DFT results

| Formula | Space group | System | Functional | Remark | Result | measured |
|---|---|---|---|---|---|---|
| monoclinic GeSi₃O₈ | No. 12 | under biaxial strain of -1.5% in the (100) plane | PBE | - | longest distance from Si to its first shell of neighbours 1.873 Å; strain normal to the (100) plane 1.444 % | - |
| trigonal MgZn₂S₃ | No. 156 | - | LDA | - | volume 19.7 Å³ per atom | - |
| rhombohedral HgZn₄S₅ | No. 160 | - | Stillinger-Weber (force field) | without LO-TO splitting | highest zone-center phonon 463 cm⁻¹ | - |
| rhombohedral ZrSi₃CGe₃ | No. 160 | - | PET-OMat-S (machine-learned potential) | - | formation energy 0.19 eV per atom | - |
| tetragonal Zn₃STe₂ | No. 139 | - | PET-MAD-S 1.6 (machine-learned potential) | - | formation energy -0.37 eV per atom | - |
| trigonal Fe₂Ni | No. 164 | under biaxial strain of -3.6% in the (0001) plane | CHGNet 0.3.0 (machine-learned potential) | - | volume 10.8 Å³ per atom | - |
| hexagonal AlN | No. 194 | [11-20] axis strained uniaxially by +1.5% | HSEsol | - | calculated band gap 6.10 eV | unstrained AlN (phase not stated): band gap 6.2 eV (298 K, second group's measurement, ±0.1 eV, optical absorption) |
| monoclinic Ru₂CoNiSi₈ | No. 12 | - | PBE | - | lattice constant a 14.07 Å; lattice constant b 3.845 Å; lattice constant c 6.358 Å; density 5.348 g/cm³; mean distance to the nearest neighbour 2.335 Å; β of the conventional cell 100.7 ° | - |